First-principles data

| Formula | Theory | Result |
|---|---|---|
| NbC (B1) at C richness 0.2 | Our DFT code (PBE, five facets) | {100} area fraction 94.1 %; work function (mean) 3.73 eV; WF spread 162 meV; average surface stress f 3.75 N/m |
| Pd3Y (L12) at Y richness 0.75 | Our DFT code (PBE, five facets) | {100} area fraction 36.0 %; WF spread 236 meV; average surface stress f 0.795 N/m |
| compound ZrC (B1) with carbon richness equal to 0.5 | VASP (PBEsol) | {100} area fraction 86.5 %; work function (mean) 4.18 eV; WF spread 124 meV; average surface stress f 2.61 N/m |
| AgZn (B2) at Zn richness 0.49 | VASP (PBEsol) | {100} area fraction 13.8 %; dominant-facet area fraction 79.8 %; WF spread 131 meV; average surface stress f 2.17 N/m |
| L1_2 phase of Al3Ti with Ti richness equal to 0.2 | VASP (PBEsol) | {100} area fraction 21.4 %; dominant-facet area fraction 70.9 %; work function (mean) 4.17 eV; average surface stress f 2.15 N/m |
| compound ZrN (B1) with nitrogen richness equal to 0.75 | Our DFT code (PBE, five facets) | {100} area fraction 60.4 %; work function (mean) 3.95 eV; average surface stress f -0.246 N/m |
| compound TiN (B1) with nitrogen richness equal to 0.5 | VASP (PBEsol) | {100} area fraction 100 %; work function (mean) 3.11 eV; WF spread 0 meV; average surface stress f 4.50 N/m |
| compound AuIn2 (C1) with indium richness equal to 0.2 | Our DFT code (PBE, five facets) | {100} area fraction 0.000 %; work function (mean) 4.10 eV; WF spread 127 meV; average surface stress f 0.820 N/m |
| compound ScIr (B2) with iridium richness equal to 0.2 | Our DFT code (PBE, five facets) | {100} area fraction 30.6 %; work function (mean) 3.19 eV; average surface stress f 1.59 N/m |
| L1_2 phase of Al3Sc with Sc richness equal to 0.3 | VASP (PBEsol) | {100} area fraction 30.0 %; dominant-facet area fraction 38.6 %; work function (mean) 4.24 eV; average surface stress f 1.66 N/m |
| L1_2 phase of Ir3V with V richness equal to 0.7 | PBE surface energies in the Wulff construction | {100} area fraction 16.8 %; dominant-facet area fraction 57.3 % |